gas-phase dissociation HMe-amd⁺ → CH3NHCNCH3 + CH3⁺, parent molecule: N,N'-dimethylacetamidine / ωB97M-V//ωB97X-D3(BJ) (remark: not checked against measurements) / dissociation energy at 0 K: 5.72 eV
gas-phase dissociation Mg(NMe2)(OH)⁺ → Mg(NMe2)⁺ + OH / ωB97M-V//ωB97X-D3(BJ) (remark: not checked against measurements; a structure keeps a stray imaginary mode; a ground state's spin is unsure) / dissociation energy at 0 K: 4.21 eV